First-principles data

With r2SCAN, we obtain for Ga2Al2As3Sb (space group Cmm2, No. 35) a longitudinal speed of sound in a polycrystal of 5.182 km/s, a transverse speed of sound in a polycrystal of 3.013 km/s and an elastic Debye temperature of 343.3 K.
Calculations on La2Ag3AuSi4 (space group C222) with PBEsol yield a longitudinal speed of sound in a polycrystal of 4.941 km/s, a transverse speed of sound in a polycrystal of 2.798 km/s and an elastic Debye temperature of 346.8 K.
Calculations on Nb2NiPt3 intermetallic (space group C2, No. 5) with PBEsol yield a longitudinal speed of sound in a polycrystal of 5.120 km/s, a transverse speed of sound in a polycrystal of 2.647 km/s and an elastic Debye temperature of 358.5 K.
With SevenNet-l3i5 (machine-learned potential), we obtain for Y6Al2C (yttrium aluminum carbide) (space group Fm-3m, No. 225) a longitudinal speed of sound in a polycrystal of 4.265 km/s, a transverse speed of sound in a polycrystal of 2.030 km/s and an elastic Debye temperature of 231.6 K.
Calculations on TaTiMo10 intermetallic (space group C2/m, No. 12) with PBEsol yield a longitudinal speed of sound in a polycrystal of 6.195 km/s, a transverse speed of sound in a polycrystal of 3.231 km/s and an elastic Debye temperature of 432.0 K.
With PET-MAD-S 1.6 (machine-learned potential), we obtain for Mg3HgSe4 (space group P-43m) a longitudinal speed of sound in a polycrystal of 3.931 km/s, a transverse speed of sound in a polycrystal of 1.946 km/s and an elastic Debye temperature of 216.3 K.
Calculations on KGaGeSeS3 (space group P1, No. 1) with PBEsol yield a longitudinal speed of sound in a polycrystal of 3.424 km/s, a transverse speed of sound in a polycrystal of 1.935 km/s and an elastic Debye temperature of 215.1 K.
Calculations on antiperovskite La3InN (space group Pm-3m) with PET-OMAD-S (machine-learned potential) yield a longitudinal speed of sound in a polycrystal of 3.966 km/s, a transverse speed of sound in a polycrystal of 2.128 km/s and an elastic Debye temperature of 237.4 K.
With PET-OMAD-S (machine-learned potential), we obtain for MgScRh4 intermetallic (space group F-43m, No. 216) a longitudinal speed of sound in a polycrystal of 5.870 km/s, a transverse speed of sound in a polycrystal of 3.108 km/s and an elastic Debye temperature of 413.2 K.
Calculations on TiRu2RhAl2 intermetallic (space group Cmmm, No. 65) with PBEsol yield a longitudinal speed of sound in a polycrystal of 6.697 km/s, a transverse speed of sound in a polycrystal of 3.694 km/s and an elastic Debye temperature of 514.8 K.
Calculations on La3Y3In2GaGe3 (space group C2, No. 5) with PBEsol yield a longitudinal speed of sound in a polycrystal of 4.285 km/s, a transverse speed of sound in a polycrystal of 2.441 km/s and an elastic Debye temperature of 272.5 K.
Calculations on Sr6Bi3IBr2 (space group C2/m, No. 12) with HISS yield a longitudinal speed of sound in a polycrystal of 2.763 km/s, a transverse speed of sound in a polycrystal of 1.558 km/s and an elastic Debye temperature of 151.8 K.
Calculations on Mg2SnSiO6 (space group R3, No. 146) with PBEsol yield a longitudinal speed of sound in a polycrystal of 7.833 km/s, a transverse speed of sound in a polycrystal of 4.473 km/s and an elastic Debye temperature of 686.9 K.
With PET-OMat-S (machine-learned potential), we obtain for Mg3PCl3 (space group Pm-3m, No. 221) a longitudinal speed of sound in a polycrystal of 6.486 km/s, a transverse speed of sound in a polycrystal of 3.844 km/s and an elastic Debye temperature of 462.7 K.
With PBEsol, we obtain for ScHf2N2 (scandium hafnium nitride) (space group Immm, No. 71) a longitudinal speed of sound in a polycrystal of 5.654 km/s, a transverse speed of sound in a polycrystal of 3.326 km/s and an elastic Debye temperature of 458.1 K.
Calculations on half-Heusler TiIrAs with PET-OMAD-S (machine-learned potential) yield a longitudinal speed of sound in a polycrystal of 4.618 km/s, a transverse speed of sound in a polycrystal of 2.182 km/s and an elastic Debye temperature of 284.7 K.